DFT results

LiMoSiO4 in Pnma
functional: r²SCAN+U
largest atomic moment: 1.76 μB
magnetisation: 0.00 T
lead of parallel spins over the best other order: -7 meV per magnetic atom

ZnInSbTe in P3m1
functional: r²SCAN+rVV10
bulk modulus: 42 GPa

nickel sulfate (NiSO4) in #63, (0 1 1) facet
functional: r²SCAN+U
surface energy: 0.7 J/m²

hafnium oxide (HfO2) in #60, spin-unpolarized
functional: r²SCAN+rVV10
computed least direct gap: 5.35 eV
experiment: HfO2 (phase not stated): smallest direct gap 5.9 eV